First-principles data

* Cu3ZnO4 (space group P-43n): r²SCAN total magnetic moment per atom 0.00 μB per atom
* Cu5FeGa4Rh2O13 (space group P-6m2): r2SCAN+U+rVV10 (remark: the magnetic order is undecided) total magnetic moment per atom 0.00 μB per atom
* yttrium titanium fluoride (Y4TiF16) (space group P-1): r2SCAN+rVV10 total magnetic moment per atom 0.00 μB per atom
* lithium gadolinium hafnium oxide (LiGdHfO4) (space group Pnma): r²SCAN (remark: the magnetic order is undecided) total magnetic moment per atom 0.00 μB per atom
* CuPI5 (space group P1): r2SCAN+rVV10 total magnetic moment per atom 0.00 μB per atom
* CaAgSe2 (space group R-3m): r²SCAN total magnetic moment per atom 0.00 μB per atom
* KBaNb2O6 (space group Fm-3m): r²SCAN total magnetic moment per atom 0.00 μB per atom
* aluminum niobium vanadium telluride (Al2NbVTe6) (space group C2/m): r2SCAN+rVV10 (remark: the magnetic order is undecided) total magnetic moment per atom 0.19 μB per atom